{"compound": "NiAs-type SnCu", "space_group": "P6_3/mmc, #194", "method": "LDA", "density of electronic states g(E) within roughly 0.4 eV on either side of the Fermi level [states/eV per atom]": 0.321}
{"compound": "Nb2GaC MAX phase", "space_group": "P63/mmc", "system": "neutral C vacancy, 32-atom cell", "method": "PBE", "density of electronic states g(E) within roughly 0.4 eV on either side of the Fermi level [states/eV per atom]": 0.485}